DFT results

## orthorhombic ordered In0.5Al0.5Te (space group Pnma, #62)
TM results
remark: doubtful: it includes the strain energy of another functional's geometry
E − E(I4/mcm): 86.89 meV atom⁻¹

## orthorhombic cobalt disilicide (space group Pnnm, #58)
GFN1-xTB (tight binding) results
E − E(I4/mcm): -32.39 meV atom⁻¹

## Al2Cu (space group I41/amd)
N12-SX results
remark: doubtful: it includes the strain energy of another functional's geometry
E − E(I4/mcm): 51.84 meV atom⁻¹

## tetragonal Zr2Sn (space group I4/mmm, #139)
DFT (LDA) results
remark: doubtful: it includes the strain energy of another functional's geometry
E − E(I4/mcm): -53.97 meV atom⁻¹